DFT results

Calculations on K2NiF4-type barium orthoplumbate with HSE06, of the electrons alone, at long wavelengths yield a n_max − n_min of 0.043 and a refractive index n of 2.069.

With DFT-r2SCAN, we obtain for Pt₄Cu₅Al in #2 a bulk modulus B of 203 GPa.

With DFT-HSE06, we obtain for SnSiO4 in I-4 a calculated Eg (direct) of 5.43 eV.

Calculations on AgMg2InSe4 in Cm with DFT-r2SCAN yield a lattice thermal conductivity along the most conductive direction at room temperature (BTE, r2SCAN) of 1.74 W/mK.

With r²SCAN+rVV10, we obtain for Al4BiAs3 in P-43m a volume per atom of 25 Å³ per atom.

Calculations on MgTc in Pm-3m with r²SCAN+rVV10 yield an ωp (E ∥ a) of 6.34 eV, an intraband plasma frequency for b-axis polarisation of 6.34 eV, a c-axis plasma energy ħω_p of 6.34 eV and a highest Drude plasma frequency along any direction of 6.34 eV.

With derived from AMSET without the carriers' screening of phonons (r²SCAN's bands fitted to HSE06's, with spin-orbit coupling), and from the phonons' Boltzmann equation (r²SCAN), we obtain for ZnGaAlO4 in Imma a peak n-type ZT at 600 K with the lattice thermal conductivity scaled from 300 K of 0.0095.

With DFT-r2SCAN, we obtain for HfTiIr6 in P4/mmm a volume per atom of 15 Å³ per atom.

With DFT-r2SCAN, we obtain for the (001) surface of NbW3Mo2 in Imma a work function of 4.6 eV.

With DFT-HSE06, we obtain for Na₅WO₄N in #36 a calculated band gap of 4.7 eV.

With DFT-r2SCAN, we obtain for a CaMnGe(001) slab in #129 a surface energy per unit area of 0.5 J/m^2.

Calculations on Sr3Sn2O7 in Cmcm with HSE06, with a core hole yield a HSE06 range of O 1s core-level binding energies over all sites of 0.65 eV.

Calculations on the (0001) surface of Ba2CaC6O6N6 in R-3 with DFT-r2SCAN yield a surface energy per unit area of 0.3 J/m^2.

With r²SCAN+DMFT at 600 K with a fixed double counting, paramagnetic, with an assumed rate for phonons, we obtain for Fe₃ZnC in #166 a ρ_DMFT(600 K) of 137 micro-ohm cm and a DMFT Seebeck coefficient at 600 K of -0.6 μV/K.

With DFT-r2SCAN, we obtain for Pt₇InGe₂ in #139 a magnetic moment per atom of 0.0 μ_B/atom.

Calculations on LiTlNiF₆ in #102 with r²SCAN+U yield a theoretical density of 5.75 g/cm3 and an energy relative to competing phases of 27 meV atom⁻¹.

Calculations on Sr₃Ge₂O₇ in #139 with G0W0@r²SCAN (with r²SCAN's spin-orbit coupling added) yield a calculated G0W0+SOC direct band gap of 4.55 eV and a calculated G0W0+SOC direct–fundamental gap difference of 0.55 eV.

Calculations on LiSrSb₂ in #62 with r²SCAN+rVV10 yield a volume per atom of 29 Å³ per atom.

With DFT-r2SCAN, we obtain for a Zr₈Al(301) slab in #139 a work function of 4.2 eV.

With Boltzmann equation in r²SCAN+rVV10, we obtain for Cu₃AsTe₄ in #121 (remark: without scattering by electrons; metallic, and in good metals electrons carry most of the heat; the lattice part leaves out scattering by electrons, so may be too high) a κ_lat anisotropy (most conductive over least conductive direction) at room temperature in r2SCAN with a dispersion correction of 1.27, a smallest principal value of the lattice thermal conductivity tensor at room temperature from r²SCAN with van der Waals interactions of 5.51 W/mK and an orientation-averaged phonon thermal conductivity at room temperature from r²SCAN Boltzmann transport calculations of 6.50 W/mK. In the lab, Cu3AsTe4 (phase not stated) shows a thermal conductivity of 5.9 W/(m K) (300 K).

With r²SCAN+rVV10, we obtain for orthorhombic lanthanum scandium oxide in #62 a bulk modulus B of 171 GPa.

Calculations on Ga₂GeTe in #122 with DD-RSH-CAM with spin-orbit coupling yield a calculated band gap of 1.1 eV.

With HSE06, with r²SCAN's spin-orbit correction, we obtain for Hg6Si2O7 in C2/m a calculated absorber energy bandgap (Eg) in the photodiode of 2.37 eV.

Calculations on CdAl₄Sb₄S in #82 with DFT-r2SCAN yield a volume per atom of 28 Å³ per atom.

With DFT-r2SCAN, we obtain for SrMg₄Ge₃ in #123 a formation energy from the elements of -0.5 eV/atom.

Calculations on La2In3Sn3 in P4mm with DFT-r2SCAN yield a magnetic moment per atom of 0.0 μ_B/atom.

With DFT-HSE06, we obtain for Sr₂DyMoO₆ in #14 (remark: 4f moments left out; the magnetic order is undecided) a magnetic moment per atom of 0.1 μ_B/atom.

With r²SCAN+rVV10, we obtain for LiSiS₂ in #13 a formation energy from the elements of -1.0 eV/atom.

With DFT-HSE06, we obtain for Rb₂Li₂GeO₄ in #2 a calculated Eg (direct) of 5.47 eV.

With DFT-r2SCAN, we obtain for Mg₄CdS₅ in #119 a hydrostatic piezoelectric strain constant of 0.0 pC/N, a maximum shear-mode piezoelectric charge coefficient of 10.4 pC/N, a max. thickness-shear k² of 4.9 % and a piezoelectric sensing figure of merit of a clamped film of 5.2 GV/m.

With DFT-r2SCAN, we obtain for LiCaAl₃N₄ in #88 a modulus of rigidity of 86 GPa and a Young's modulus of 212 GPa.

Calculations on YIn3S6 in P21/m with the Bethe-Salpeter equation for an X-ray absorption spectrum (on r²SCAN's bands) (remark: at one of S's 6 sites) yield a Bethe–Salpeter S 1s photoabsorption cross section at the lowest-energy peak of 0.26 Mb.